At the optB86b-vdW on r2SCAN geometries level, vacancy-assisted Ta migration in cubic RuTi (Pm$\bar{3}$m) (Ta on an Ru site next to an Ru vacancy, the lowest-energy complex having Ta shifted to Ti's site, μ limits set by elemental references or spontaneous vacancies, other phases excluded) (remark: the same calculation in r2SCAN missed its lab check; an upper bound; diffusion in real samples may be far faster) shows an activation energy of diffusion with equilibrium vacancies, Ru-rich of 6.75 eV and an activation energy of diffusion with equilibrium vacancies, Ti-rich of 5.23 eV. At the r²SCAN level, Au migration by the vacancy mechanism in Ni2Al3 (P-3m1) (on Ni's site, paired with a vacancy of Ni, rich limits set by the pure elements or spontaneous vacancies, ignoring other compounds) (remark: this method missed its lab check; the whole cell distorts, so it may depend on the cell's size; an upper bound; diffusion in real samples may be far faster) shows an activation energy of diffusion with equilibrium vacancies, Ni-rich of 4.89 eV and an activation energy of diffusion with equilibrium vacancies, Al-rich of 3.29 eV. At the PBEsol on r2SCAN geometries level, Ta migration by the vacancy mechanism in W (Pm-3n) (on W's site, paired with a vacancy of W) (remark: the same calculation in r2SCAN missed its lab check on differences between solutes) shows a Q with thermal equilibrium vacancies of 6.69 eV and a diffusion activation energy at constant vacancy concentration of 2.94 eV. At the RPBE on r2SCAN geometries level, vacancy-assisted Sb migration in cubic HfN (Fm$\bar{3}$m) (N-substitutional, in a pair with V_N, rich limits at Δμ$_{i}$ = 0 or zero vacancy formation energy, whichever is reached first, without other compounds) (remark: the same calculation in r2SCAN missed its lab check; diffusion in real samples may be far faster) shows an activation energy of diffusion with equilibrium vacancies, Hf-rich of 2.60 eV and an activation energy of diffusion with equilibrium vacancies, N-rich of 3.36 eV.